formula & space group & case & functional & result \\
\hline
rhombohedral TaCuO₃ & R3̄c, no. 167 & - & HSE06 with spin-orbit coupling & excess of the least direct gap over the band gap by HSE06 with spin-orbit coupling 0.02 eV; narrowing of HSE06's band gap by spin-orbit coupling 0.04 eV \\
lutetium aluminum garnet (Al₅Lu₃O₁₂) & - & (100) surface plane & r2SCAN meta-GGA & surface energy 2.0 J/m2 \\
Be2NiMnAl2O8 & P21/m & - & r2SCAN+U & volume 9 Å³/atom \\
trigonal CrOF & P3̄, no. 147 & - & r2SCAN+U+rVV10 & formation energy -2.6 eV/atom \\
NaNb8O14 & Pbam & - & r2SCAN meta-GGA & formation energy -2.6 eV/atom \\
monoclinic Al₂₄SnGe₄TcO₄₈ & C2/m, no. 12 & - & HSE06 hybrid DFT & computed band gap 3.0 eV \\
tetragonal InCoY₂ & P4/mmm, no. 123 & - & r2SCAN meta-GGA & elongation of the equilibrium shape 1; flatness of the equilibrium shape 1; share of the equilibrium shape on its main form of face 45 %; mean surface energy of the equilibrium shape 1.23 J/m²; formation energy of a 5 nm particle -0.155 eV per atom; sphericity of the equilibrium shape 0.95 \\
PbS4 & P41212 & - & r2SCAN+rVV10 & volume 26 Å³/atom \\